formula  symmetry  system  method  remark  result
zinc blende Si0.5Ge0.5  No. 216  V(Si)–V(Si), ordered alloy, total magnetic moment 1 μB for q = +1 and 0 μB for q = 0  HISS  the same atoms are lower as another defect; it has rearranged away from the named sites; the spin is unsure; may be a broken-symmetry spin state; such values missed their lab check  vertical emission energy for radiative capture of an electron by the defect in charge state +1 0.97 eV; vertical photoionisation energy for electron release from charge state 0 1.28 eV; vertical transition energy for radiative hole capture, initial charge state 0 0.07 eV; Franck-Condon photoionization energy for hole release from charge +1 0.38 eV
SiHF2 adspecies on the Si termination of tetragonal WSi2(112)  -  -  RPBE//rev-vdW-DF2  the same calculation in rev-vdW-DF2 missed its lab check  formation energy w.r.t. HF(g) + SiH4(g) + H2(g) -2.72 eV
rutile TiO2 with 1 Sc for Ti and 1 F for O in 16 formula units  -  lowest arrangement found, stress-free, space group Cm, the ideal rutile cell's axes a ≤ b, single domain at 0 K and fixed strain  r2SCAN+rVV10 with PBEsol's Born charges and ε∞  this method missed its lab check; functionals disagree on how polar it is; the cell is polar, so this may be a frozen ferroelectric's response; undoped rutile TiO2 comes out much too soft  c-axis large-signal dielectric constant κ for a ±1 MV/cm field swing 277; induced polarization P_ind at E = 1 MV/cm (along c, stiffer polarity) 23.45 μC/cm2; stored energy density at 1 MV/cm along c (stiffer field polarity) 9.17 J/cm³; P(1 MV/cm) − P(0) along c in the softer sense 25.37 μC/cm2; ESD at 1 MV/cm (along c, softer polarity) 9.39 J/cm³
Cl⁻ production by DEA to gas-phase GaFCl with GaF as the neutral fragment  -  -  PBE0-D3(BJ)//ωB97X-D3(BJ)  not checked against measurements  thermochemical reaction threshold ΔE(0 K) -1.57 eV
Gd,Sc-codoped polar orthorhombic (Pca2_1) ZrO2 with Gd on 6.25% and Sc on 6.25% of the cation sites and compensating vacancies on 3.12% of the O sites  -  fully relaxed Zr28Gd2Sc2O62 supercell, one special quasi-random structure  r²SCAN  not checked against measurements; a more distorted form of the stress-free polar phase is lower  arithmetic mean of the Voigt and Reuss bulk moduli 199 GPa; G_VRH 89 GPa
the gas-phase dissociative ionization e⁻ + IrCl2Br → IrClBr + Cl⁺ + 2 e⁻  -  -  r2SCAN-D4//ωB97X-D3(BJ)  not checked against measurements  thermochemical reaction threshold ΔE(0 K) 15.81 eV
cubic ZnS  -  Sn(Zn) center, overall spin moment 1 μB when the defect charge is +1, 0 μB when it is 0  r²SCAN  from an extrapolated curve; such barriers missed their lab check, and real ones can be far lower  classical e⁻ capture barrier (CCD curve crossing, q_initial = +1) 0.32 eV
a-In-Ga-O (cation ratio In:Ga = 1:2)  -  In atom (bonded to 5 O; to 6 O without the defect; 3.98 Å from the defect) at an O vacancy holding one H (charge -1; as H on metal; the missing O was bonded to 1 In and 3 Ga; nearest metals In at 2.0 Å, Ga at 2.1 Å, Ga at 2.2 Å, Ga at 2.4 Å and Ga at 3.2 Å)  r²SCAN  such values missed their lab check, which had only other elements; a learned potential made the glass; metals trap two of the electrons, and in HSE06 such forms are almost never as stable as charge +1  QCC C_Q for In-115 -260 MHz; ηQ 0.88
isolated neutral Sr–Tl atom pair  -  b = 0 trajectory on the lowest electronic state found, as a function of relative translational energy  scalar-relativistic Hartree-Fock  not checked against measurements; lacks spin-orbit coupling, which matters here  closest-approach distance at 1 eV 2.624 angstrom; closest-approach distance at 3 eV 2.316 angstrom; closest-approach distance at 10 eV 1.944 angstrom; closest-approach distance at 30 eV 1.599 angstrom; closest-approach distance at 100 eV 1.254 angstrom
hydroxylated rutile SnO2(110), with 4.7 terminal OH and 4.7 bridging OH per nm²  -  reaction O-H* + SiMe3(NMe2) → O-SiMe3* + HNMe2 (SiMe3(NMe2) = (dimethylamino)trimethylsilane), 1.29 nm² supercell, gas pressure 10 Pa  transition-state theory on optB88-vdW//r2SCAN+rVV10  r2SCAN+rVV10 missed its lab check on sticking probabilities; a lower path may exist; a lower, reacted state exists; sensitive to the slab's thickness  Arrhenius Ea of the reaction from the adsorbed state at 250 °C 0.80 eV; log10 of the first-order rate constant for reaction of the adsorbed species, in s⁻¹, at 250 °C 3.6; log10 of the back-reaction rate constant in s⁻¹ at 250 °C 2.5; base-10 logarithm of the reactive sticking coefficient, 250 °C -6.2
the fcc Ir(111) / 1 atomic plane of hcp Ti(0001) / fcc Ir(111) junction  -  listed from the bottom up, matched at 16:13:16 surface cells, strained by up to 1.8%, each crystal's close-packed rows turned from the last one's by 14° then 14°, the two leads twinned  PBEsol + Landauer transport  the same calculation in r2SCAN missed its lab check on sharp joins of pure metals; an idealized interface; a layer is distorted or partly rebuilt  RA 0.920 fΩ m²; average electron reflection coefficient 63.8 %; Landauer conductance per unit area 0.6940 ×10¹⁵ S/m²
a-HfO2 with a surface OH coverage of 6.7 per nm²  -  MoO2Cl2 adsorbed on a full inhibitor layer of (dimethylamino)trimethylsilane (bound by SiMe3(NMe2) + H* → SiC3H9* + C2H7N; 2.5 per nm²), 1.19 nm² supercell  transition-state theory on r2SCAN+rVV10  not checked against measurements; one patch of a glass that a learned potential made; with estimated vibrations  activation energy for molecular desorption from the Arrhenius equation at 400 °C 1.14 eV; log10(ν_des / s⁻¹) for desorption of the intact molecule at 400 °C 17.8; lg(k_des/s⁻¹), molecular desorption, T = 250 °C 6.8; lg(k_des/s⁻¹), molecular desorption, T = 400 °C 9.2; lg(k_des/s⁻¹), molecular desorption, T = 550 °C 10.8
ordered Hf0.5Zr0.5O2  No. 7  Ta(Hf)–C(O), polar orthorhombic phase, Hf and Zr in alternate (001) planes, charge -1, at a 4-fold site of O, C1 symmetry, local vibrational mode: the only one, mainly a stretch of Ta-C  r²SCAN  -  fractional contribution of the defect's carbon atom to the kinetic energy of the mode 0.85
amorphous SiO2 surface at a coverage of 4.1 OH per nm²  -  Cl atom (in C2H6ClSi; bonded to Si; accepting an H bond from O) of the adsorbed product of the step O-H* + SiMe3Cl → O-SiMe2Cl* + CH4, coverage 0.69 × 10¹⁴ cm⁻²  r2SCAN ΔSCF on r2SCAN+rVV10 geometries  its lab check passed, but had no case like this; one small patch, and a learned potential made the glass; the surface is metastable, as it has a lower form; the product may have lower forms  binding energy Eb of the chlorine 2p3/2 level with respect to the vacuum level of the surface without adsorbates (calibrated to one measured line) 205.66 eV
P substituting for Si at the coincidence interface of tetragonal MoSi2(110) with Si-terminated 3C-SiC(111)  -  substitution at the most open Si site, coverage one solute per 0.71 nm², 4 and 9 surface cells matched, relative rotation 0.1°, SiC strained -2% and -2.3%  r²SCAN  not checked against measurements; an idealized interface, with no sites tried inside the SiC  E_seg vs. substitutional solute in bulk MoSi2 (E_seg < 0: segregation favored) -0.30 eV
the reaction CH3NC* → CH2NC* + H* on Co/Si-terminated CoSi(100)  -  -  optB88-vdW//rev-vdW-DF2  not checked against measurements  reaction energy at infinite separation of the adsorbed species 0.61 eV